Within r2SCAN+rVV10 with HSE06 band edges, the CuAu-I-type MnPt(110)/cubic Na₂Se(111) interface (remark: this method failed a lab check: a barrier's change between two metals on one substrate) is found to have an electron injection barrier of 0.716 eV and a hole injection barrier of 2.23 eV.
Within r2SCAN+rVV10 with HSE06 band edges, the body-centered cubic Mo(110)/monoclinic BeP₂(11-1) interface (remark: this method failed a lab check: a barrier's change between two metals on one substrate) is found to have an electron injection barrier of 0.767 eV and a hole injection barrier of 0.782 eV.
the tetragonal CoPt(100)/cubic CdTe(110) interface was studied in r2SCAN+rVV10 with HSE06 band edges (remark: this method failed a lab check: a barrier's change between two metals on one substrate), where its electron injection barrier equals 0.202 eV and its hole injection barrier equals 1.09 eV.
Within r2SCAN+rVV10 with HSE06 band edges, the rutile-type RuO₂(100)/orthorhombic TlF(100) interface (remark: this method failed a lab check: a barrier's change between two metals on one substrate) is found to have an electron injection barrier of 2.40 eV and a hole injection barrier of 1.10 eV.
Within r2SCAN+rVV10 with HSE06 band edges, Pm-3m SrHg(110) on Fd-3m C(100), fit 2 (remark: this method failed a lab check: a barrier's change between two metals on one substrate) is found to have an electron injection barrier of 4.17 eV and a hole injection barrier of 1.14 eV.
Ba(110) deposited on Li-terminated LiAlO₂(101) was studied in r2SCAN+rVV10 with HSE06 band edges, where its electron injection barrier equals 0.793 eV.
Within r2SCAN+rVV10 with HSE06 band edges, the TaN(100)/monolayer HfSe₂ contact (remark: this method failed a lab check: a barrier's change between two contacts, against spectra) is found to have an electron injection barrier of 0.180 eV and a hole injection barrier of 0.956 eV.
Within r2SCAN+rVV10 with HSE06 band edges, Al(111) deposited on LaOCl(001) is found to have an electron injection barrier of 1.61 eV.
I4/mcm Pt3Ge(112) on F-43m SiC(110) was studied in r2SCAN+rVV10 with HSE06 band edges (remark: this method failed a lab check: a barrier's change between two metals on one substrate), where its electron injection barrier equals 0.915 eV and its hole injection barrier equals 1.31 eV.
Within r2SCAN+rVV10 with HSE06 band edges, the face-centered cubic Pd(111)/orthorhombic Ca₂Ga₂O₅(010) interface (remark: this method failed a lab check: a barrier's change between two metals on one substrate) is found to have an electron injection barrier of 1.63 eV and a hole injection barrier of 2.38 eV.
Within r2SCAN with HSE06 band edges, the Ho/AlP(001) metal-semiconductor junction (remark: this method failed a lab check: a barrier's change between two contacts on one III–V crystal; this method failed a lab check: a barrier's change between two nitrides or other such compounds on Si or Ge; 4f levels left out) is found to have an electron injection barrier of 0.272 eV and a hole injection barrier of 1.99 eV.
the Tm/ZnSe(110) metal-semiconductor junction was studied in r2SCAN with HSE06 band edges (remark: this method failed a lab check: a barrier's change between two contacts on one III–V crystal; this method failed a lab check: a barrier's change between two nitrides or other such compounds on Si or Ge; 4f levels left out), where its electron injection barrier equals 0.103 eV and its hole injection barrier equals 2.19 eV.